Simulation summary

According to r2SCAN meta-GGA, Sr2AuGeSi2 [Fmmm] has an imaginary part of the interband dielectric function at 0.5 eV of 12, an imaginary part of the interband dielectric function at 0.75 eV of 17, an imaginary part of the interband dielectric function at 1 eV of 18, an imaginary part of the interband dielectric function at 1.25 eV of 10, an imaginary part of the interband dielectric function at 1.5 eV of 13 and an imaginary part of the interband dielectric function at 2 eV of 15. At the r2SCAN meta-GGA level, MgNi4Zn5 [P4/mmm] shows an imaginary part of the interband dielectric function at 0.5 eV of 62, an imaginary part of the interband dielectric function at 0.75 eV of 49, an imaginary part of the interband dielectric function at 1 eV of 36, an imaginary part of the interband dielectric function at 1.25 eV of 29, an imaginary part of the interband dielectric function at 1.5 eV of 20 and an imaginary part of the interband dielectric function at 2 eV of 13. At the r2SCAN meta-GGA level, Zr3CuAu2Al3 [P-62m] shows an imaginary part of the interband dielectric function at 0.5 eV of 68, an imaginary part of the interband dielectric function at 0.75 eV of 44, an imaginary part of the interband dielectric function at 1 eV of 39, an imaginary part of the interband dielectric function at 1.25 eV of 37, an imaginary part of the interband dielectric function at 1.5 eV of 28 and an imaginary part of the interband dielectric function at 2 eV of 26. At the r2SCAN meta-GGA level, Mg3PtAl3Sn2 [P-62m] shows an imaginary part of the interband dielectric function at 3 eV of 24 and an imaginary part of the interband dielectric function at 5 eV of 6.0.